Calculated properties

Task: estimate the r2SCAN result for Ir₅CoTa₂ in Amm2.
Answer: smallest iridium–iridium separation d_min 2.67 angstrom, distance between the nearest cobalt and iridium atoms 2.69 angstrom and distance between the nearest tantalum and iridium atoms 2.70 angstrom

Task: estimate the r²SCAN + SOC result for NpBi₂YO₈ in Cmmm.
Answer: valence-band spin splitting 0.00 meV, valence-band spin-splitting constant 0.00 eV Å, conduction-band spin splitting 0.00 meV and spin-splitting coefficient αCB 0.00 eV Å

Task: estimate the r²SCAN+rVV10 result for C₁₈H₁₇N₃OS in P1̄.
Answer: effective mass of holes at an angle of 21° to [011̄] 5.0 m_e and effective mass of holes at an angle of 16° to [101̄] 20 m_e

Q: What does r²SCAN+rVV10 give for PbInBa₂P in P2₁/m?
A: The occupied Pb 6s band center relative to the Fermi level is -8.34 eV, the 6p orbital population per Pb atom (occupied states) is 3.4, the occupied Pb 6p band center relative to the Fermi level is -1.47 eV, the 3p orbital population per P atom (occupied states) is 4.6 and the occupied P 3p band center relative to the Fermi level is -1.99 eV.

Task: estimate the r²SCAN+rVV10 result for PuLiCsBr₅ in C2/c.
Answer: mean atomic volume 37 Å3/atom

Task: estimate the r2SCAN result for TiTe (titanium monotelluride) in P6̄m2.
Answer: DOS(EF) (with SOC) 0.25 per eV per atom

Q: What does r2SCAN give for Rh₇Sc₄P₆ in Im3̄m?
A: The plasma energy ħω_p is 2.89 eV, the vF,rms is 3.49 ×10⁵ m/s and the λ × ρ0 is 21.1 ×10⁻¹⁶ Ω m².

Task: estimate the r2SCAN result for LaFeC2 in Amm2.
Answer: formation energy -0.2 eV atom⁻¹

Q: What does r2SCAN give for AuPtCa₆ in Amm2?
A: The plasma energy ħω_p is 3.12 eV, the vF,rms is 4.10 ×10⁵ m/s, the λ × ρ0 is 22.4 ×10⁻¹⁶ Ω m², the minimum plasma frequency is 2.87 eV, the ωp,max is 3.55 eV and the product of bulk resistivity and mean free path (ρ0λ) along the optimal axis is 17.9 ×10⁻¹⁶ Ω m².

Q: What does r2SCAN give for PuSi in Pnma?
A: The 450 nm reflectance is 44 %, the 550 nm reflectance is 42 %, the 633 nm reflectance is 43 % and the 650 nm reflectance is 43 %.

Q: What does r²SCAN+U give for K3UCl7 in Cm?
A: The magnitude of the U spin magnetic moment with spin-orbit coupling is 1.77 μ_B and the net μ_spin (SOC) is 1.89 μB per formula unit.

Q: What does r2SCAN give for AlZn₂AsO₆ in C2/c?
A: The 3d orbital population per Zn atom (occupied states) is 9.9, the VBM-referenced center of mass of the occupied Zn 3d partial DOS is -4.10 eV, the 3p orbital population per Al atom (occupied states) is 0.6, the VBM-referenced center of mass of the occupied Al 3p partial DOS is -4.16 eV, the 4s orbital population per As atom (occupied states) is 0.7 and the VBM-referenced center of mass of the occupied As 4s partial DOS is -9.52 eV.

Task: estimate the r2SCAN result for Pd₆MgSb₂ in P6̄2m.
Answer: DOS at EF 0.35 per eV per atom

Task: estimate the r²SCAN+rVV10 result for C₁₀H₁₃NO in P1.
Answer: E_hull 106 meV atom⁻¹, cohesion energy 4.79 eV atom⁻¹ and crystal density 1.26 g/cm3

Q: What does HSE06 give for La2HfN2Te2 in I4/mmm?
A: The calculated energy band gap is 1.2 eV.

Task: estimate the r2SCAN result for Al₆Cu₃Ni in P3m1.
Answer: elastic constant C11 231 GPa, elastic constant C12 83.7 GPa, elastic constant C13 54.4 GPa, elastic constant C33 282 GPa, elastic constant C44 69.9 GPa and elastic constant C14 15.8 GPa

Task: estimate the r2SCAN result for Ru₆Zr₅Hf in Immm.
Answer: elastic constant C11 311 GPa, elastic constant C12 107 GPa, elastic constant C13 167 GPa, elastic constant C22 368 GPa, elastic constant C23 107 GPa and elastic constant C33 309 GPa

Q: What does r2SCAN give for V₃Nb₃B₄ in Amm2?
A: The average interband ε₂ between 800 and 2500 nm is 40.

Q: What does r²SCAN shifted to the HSE06 gap give for Sr₃Si₈P₁₄ in P2₁/c?
A: The refractive index at 589 nm for light polarized along c is 3.38, the refractive index nb at 589 nm is 3.51 and the refractive index along the a axis at 589 nm is 3.57.

Q: What does r²SCAN+rVV10 give for C₄H₂O₄Pb in P2₁/c?
A: The bulk modulus B is 22 GPa.

Q: What does r2SCAN give for BaLi₂GeSe₂S₂ in C2?
A: The magnitude of the Ba quadrupole coupling constant is 14.8 MHz, the frequency of the uppermost Ba NQR line is 7.45 MHz, the germanium electric field gradient (Vzz) is 0.89 ×10²¹ V/m², the EFG asymmetry parameter η at the Ge site is 0.96, the magnitude of the Ge quadrupole coupling constant is 4.22 MHz and the frequency of the uppermost Ge NQR line is 0.647 MHz.

Q: What does r2SCAN give for Ga₄Au₈Ca in I4/mmm?
A: The DOS(EF) (with SOC) is 0.32 per eV per atom.

Q: What does r2SCAN give for CaLa3Rh8 in R3m?
A: The mean atomic volume is 18 Å3/atom.

Q: What does r2SCAN give for SnGa₂Zr₅ in I4/mcm?
A: The net μ_spin (SOC) is 3.82 μB per formula unit.